Simulation summary

r2SCAN+U+rVV10 gives VS2 in P1, triclinic (remark: the magnetic order is undecided) a net spin moment of 0.34 Bohr magnetons per atom. r2SCAN+rVV10 predicts that BiSc5Te4 in Immm, orthorhombic has a net spin moment of 0.00 Bohr magnetons per atom. r2SCAN gives KCa4Fe2TiSbO11 in P21, monoclinic a mass per unit volume of 3.91 g cm⁻³, a decomposition energy ΔEd (compound minus competing phases) of 29 meV per atom and an E_coh of 5.43 eV atom⁻¹. r2SCAN gives Zr2Si3Te in Cmcm a mean atomic volume of 20.0 Å3/atom. r2SCAN+U gives CoFe7Si4O16 in Pc, monoclinic a mean atomic volume of 11.0 Å3/atom. r2SCAN predicts that KSc35As28Te14 in P-3, trigonal has a net spin moment of 0.00 Bohr magnetons per atom. r2SCAN gives Sr3Ni2O6 in R-3c, rhombohedral (remark: the magnetic order is undecided) a net spin moment of 0.18 Bohr magnetons per atom. r2SCAN gives the In3Hf6N4 (0001) surface in P-6m2, hexagonal a surface energy of 0.60 J/m2. r2SCAN+rVV10 predicts that Ag2HgSnS4 in Pmn21 has an E_form of -0.29 eV atom⁻¹. r2SCAN predicts that Mn4GeSi in P4mm, tetragonal has a decomposition energy ΔEd (compound minus competing phases) of 39 meV per atom and a Fermi-level density of states of 0.40 per eV per atom. r2SCAN predicts that Na2Y14IrO14I14Br5 in P-1, triclinic has an incompressibility of 32 GPa. r2SCAN+rVV10 gives Li2BiTaO6 in Pc, monoclinic a net spin moment of 0.00 Bohr magnetons per atom. HSE06 predicts that KLaGeO4 in Pnma has a calculated electronic band gap of 5.36 eV. HSEsol gives AgAl27Sn14Te14 in P1 a calculated Eg^SOC of 0.60 eV, a mass per unit volume of 4.31 g cm⁻³ and a decomposition energy ΔEd (compound minus competing phases) of 90 meV per atom. r2SCAN+rVV10 gives the Li2BaGeTe4 (100) surface in I-42m, tetragonal a surface energy of 0.44 J/m2. r2SCAN gives Fe3Rh2Al in Cmmm, orthorhombic a largest atomic magnetic moment of 3.24 μ_B, a saturation magnetization of 1.47 T, a magnitude of the spin polarization at the Fermi level of 18 % and an E(lowest non-FM order) − E(FM) of 81.7 meV per magnetic atom. r2SCAN+U predicts that the NaCrF6 (101) surface in R-3, rhombohedral has an IP of 8.69 eV. r2SCAN predicts that Ta2Pt2C in P-3m1 has a mass per unit volume of 17.44 g cm⁻³, a decomposition energy ΔEd (compound minus competing phases) of 200 meV per atom, an E_coh of 7.54 eV atom⁻¹ and a Fermi-level density of states of 0.80 per eV per atom. r2SCAN gives the TiNbCoNiSi2 (010) surface in Pmc21, orthorhombic (no spin) an E_vac − EF of 3.84 eV. r2SCAN predicts that the Ti9N7 (203) surface in C2/m, monoclinic has a surface energy of 1.72 J/m2. r2SCAN predicts that NbMo4B5 in I41/a, tetragonal has a calculated electronic band gap of 0.00 eV. r2SCAN predicts that Lu3HfV4O12 in Pm, monoclinic has an E_form of -3.23 eV atom⁻¹. r2SCAN+rVV10 gives CsTi2ZnSb5 in Cmmm, orthorhombic a mean atomic volume of 28.5 Å3/atom. r2SCAN+U predicts that KLiMnAs2O6 in P21, monoclinic has a largest atomic magnetic moment of 4.06 μ_B, a saturation magnetization of 0.00 T and an E(lowest non-FM order) − E(FM) of -3 meV per magnetic atom. HSE06 with spin-orbit coupling predicts that Na2Cu2MgZnTe4 in Pm, monoclinic has a difference between the direct and fundamental band gaps (HSE06+SOC) of 0.00 eV and a decrease in the HSE06 bandgap on including SOC of 0.22 eV. r2SCAN predicts that the TlCrGeSeS3 (001) surface in P21/m, monoclinic has an IP of 4.76 eV. r2SCAN+rVV10 gives K3InAs2 in Ibam, orthorhombic an E_form of -0.60 eV atom⁻¹. HSE06 predicts that NaCuP2O6 in C2/c, monoclinic has a calculated Eg (direct) of 4.03 eV. r2SCAN predicts that Hg2ZnBeTe4 in I-42m, tetragonal (face: (0 0 1)) has a {001} Wulff area fraction of 4 %. r2SCAN+U predicts that Ti25WO53 in C2, monoclinic has a mass of O2 liberated in step 1 per unit mass of starting material of 0.2 %. r2SCAN predicts that Ni6BiSb5 in P-62m, hexagonal has an E_form of -0.20 eV atom⁻¹. r2SCAN predicts that RbY18Au38 in P4/mmm, tetragonal has a mass per unit volume of 12.38 g cm⁻³, a decomposition energy ΔEd (compound minus competing phases) of 30 meV per atom, an E_coh of 4.45 eV atom⁻¹ and a Fermi-level density of states of 0.38 per eV per atom.